Computed values

| Compound | Symmetry | Case | Method | Remark | Surface energy per unit area [J m-2] |
|---|---|---|---|---|---|
| B3 AlAs | - | (1 1 0) face, 8.1 Å slab | DFT (LDA) | doubtful: it includes the strain energy of another functional's geometry | 0.88 |
| WMo5 intermetallic | No. 10 | (1 0 0) face, 8.2 Å slab | MACE-MPA-0 (machine-learned potential) | - | 3.28 |